We ran RPBE ΔSCF on r2SCAN+rVV10 geometries on an O atom (in CO; bonded to C) of reacted COS (split into CO (on Ru) and S (on Ru)) on Ru(0001) (clean surface) (surface concentration Γ = 0.99 nm⁻²) (remark: its lab check passed, but had no case like this; other products may be lower) and found that its O 1s BE (vs. EF, one-point calibration to experiment) is 531.70 eV.
When decomposition of adsorbed CoH(PF2)(PF3) to adsorbed CoH(PF3) and adsorbed PF2 on Al/Co-terminated CoAl(110) is calculated with harmonic transition-state theory on r2SCAN+rVV10//rev-vdW-DF2 (remark: the same calculation in rev-vdW-DF2 missed its lab check on barriers; a ligand is bound by another atom than usual; the energy of spin polarization is rev-vdW-DF2's; the program warned about an electronic state; may be too high, as its change with spin is borrowed; the slab's lower magnetic state isn't used), the log10 kb (s⁻¹ per site, unit coverages) at 300 °C is 5.2.
When a Ga atom (bonded to 5 O; 2.83 Å from the defect) at an O vacancy holding one H (charge -1; as H on metal; the missing O was bonded to 2 Ga and 2 Zn; nearest metals Ga at 1.3 Å, Zn at 1.8 Å, Zn at 2.1 Å, Zn at 3.2 Å and Zn at 3.4 Å) in amorphous oxide of Ga and Zn in the atomic ratio 1:1 is calculated with r2SCAN (remark: such values missed their lab check; a learned potential made the glass; metals trap two of the electrons, and in HSE06 such forms are almost never as stable as charge +1), the gallium-71 quadrupolar coupling C_Q is -21.6 MHz and the asymmetry ηQ of the quadrupole coupling tensor is 0.30.
When an extra Zn atom in amorphous AlN (mean over cells' lowest sites) is calculated with r2SCAN (remark: not checked against measurements; a learned potential made the glass), the trap level Et − Ev (0/2+) is 1.30 eV.
When the gas-phase dissociative ionization e⁻ + GeMe3(dmae) → GeMe2(dmae) + CH3⁺ + 2 e⁻ (dmae: 2-dimethylaminoethoxo) is calculated with PBE0-D3(BJ)//ωB97X-D3(BJ) (remark: not checked against measurements), the thermochemical threshold at 0 K is 13.20 eV.
When wurtzite Al0.67Sc0.33N with Ti on 12.5% of the cation sites and compensating vacancies on 4.17% of the cation sites (stress-free, one quasi-random Al24Sc16Ti6N48 cell, single domain) is calculated with r2SCAN (remark: the same calculation in r2SCAN+rVV10 missed its lab check), the d33 piezoelectric coefficient is 54.6 pm/V, the d31 piezoelectric coefficient is -18.1 pm/V, the d15 piezoelectric coefficient is -0.9 pm/V and the effective piezoelectric coefficient d33,f of a clamped film along c is 22.88 pm/V.
When a Si-on-N antisite adjacent to the O interstitial in β-silicon nitride (charge 0, spin 1/2, on the N site with 3 Si at a mean 1.74 Å, about C1 symmetry, nucleus: Si with 1 O at 1.65 Å and 3 N at 1.70 to 1.81 Å, 2.64 Å from the atom with the most spin) is calculated with DD-PBE0 on HSE06 geometries (remark: this charge is never the stable one; the isotropic part lacks core polarization), the isotropic part of the ²⁹Si hyperfine tensor is 5.69 MHz and the ²⁹Si anisotropic hyperfine parameter b (with A∥ = a + 2b) is -2.59 MHz.
When gaseous BCl2(OPh) (name: dichloro(phenoxy)borane) is calculated with ωB97M-V//ωB97X-D3(BJ) (remark: not checked against measurements), the ionisation energy (vertical) is 9.23 eV, the adiabatic ionization energy is 8.76 eV, the adiabatic electron affinity (AEA) is 0.01 eV and the E(neutral) − E(anion) at the anion's equilibrium geometry is 1.52 eV.
When the gas-phase reaction TiEt(OMe)3 → TiH(OMe)3 + C2H4 is calculated with ωB97M(2)//PBE0-D3(BJ) (remark: not checked against measurements), the molar enthalpy of reaction, Δ_rH_m, at 298 K is 123.6 kJ/mol.
We ran r2SCAN+rVV10 on the band of the antisymmetric Si-O stretch of O bonded to Hf and two Si (the higher in wavenumber of 2 such; one mode per cell) at the reacting site after the step HfCl4 → HfCl3* + Cl* on bare α-quartz SiO2(0001), closed by siloxane bridges (computational cell 1.4 nm² in area) (remark: not checked against measurements; the product may have lower forms) and found that its infrared band strength per cell for out-of-plane polarisation is 24 km/mol.
We ran LAK on oxygen vacancy in TiN(001)/a-ZrO2/TiN(001) stack with 5.2 extra O atoms per nm² (N = 8.6×10¹³ cm⁻², a-ZrO2 site coordinated to 4 Zr, 5.9 Å from the electrode's outermost plane at interface 2) (remark: one site in one model; includes a wider rearrangement of the stack; a lone defect's would differ; not checked against measurements) and found that its formation energy with EF at the electrode Fermi level, relative to O2 molecules is 3.45 eV, its scavenging energy to move this site's O into the electrode (negative if favourable), on an inner site of the electrode's N, which is pushed towards the interface or into it is 3.49 eV, its ΔE(O at this site + existing V_N in electrode → O on the N site), negative if downhill is -1.17 eV and its relocation energy of oxygen from this site to the nearest interface (negative if favorable) is 1.70 eV.
We ran rev-vdW-DF2 on CH2CCH adsorbed on Ir(211) and found that its total net Bader charge summed over the adsorbate atoms is -0.33 e, its work function shift on adsorption at 1 adsorbate per 1.09 nm² is -0.43 eV and its upper end of the adsorbate's harmonic vibrational spectrum is 3090 cm^-1.
We ran RPBE + transition-state theory with r2SCAN vibrations on Rh2Si (Pnma, #62) (Si excess of 0.2 at.%) (remark: the same calculation in r2SCAN missed its lab check on diffusion in compounds; a lower path may exist) and found that its Arrhenius activation energy of the a-axis mass-transport diffusion coefficient of complete formula units (not a tracer coefficient) at 300 °C is 1.88 eV, its log10 of the mass-transport (not tracer) diffusion coefficient of whole formula units in cm²/s at 100 °C along the a axis is -28.2, its log10 of the mass-transport (not tracer) diffusion coefficient of whole formula units in cm²/s at 300 °C along the a axis is -19.3 and its log10 of the mass-transport (not tracer) diffusion coefficient of whole formula units in cm²/s at 400 °C along the a axis is -16.8.
When the H-transfer step from adsorbed AlH3I to the Cu(111) surface, AlH3I* → AlH2I* + H* is calculated with harmonic transition-state theory on RPBE//rev-vdW-DF2 (remark: a bond is so stretched that an adsorbate may be little more than its pieces; the path may not begin at the reactant's pose; the saddle is mainly another motion than the bond's breaking), the lg(k_fwd/s⁻¹) at 200 °C is 12.2, the lg(k_fwd/s⁻¹) at 300 °C is 12.3 and the lg(k_fwd/s⁻¹) at 400 °C is 12.3.
We ran r2SCAN on the 11 O atoms (those within 4 Å of the defect) at interstitial H (charge -1; as H on metal; nearest metals In at 1.8 Å, Zn at 2.1 Å, In at 2.6 Å, Zn at 2.8 Å and In at 3.0 Å) in amorphous In-Ga-Zn oxide (In:Ga:Zn = 4:1:1) (remark: not checked against measurements; a learned potential made the glass; usually not the lowest form at this charge; without the cell's charged background, about 0.2 eV higher per unit of positive charge) and found that its mean O 1s ΔBE (initial state, same atoms, defective minus defect-free) is -0.09 eV.
We ran r2SCAN on a Zn atom (bonded to 5 O at 2.00 to 2.18 Å) in amorphous oxide of In and Zn in the atomic ratio 1:5 (undefected host, quenched structure no. 2) (remark: such values missed their lab check; a learned potential made the glass) and found that its C_Q(⁶⁷Zn) is 17.2 MHz and its asymmetry ηQ of the quadrupole coupling tensor is 0.40.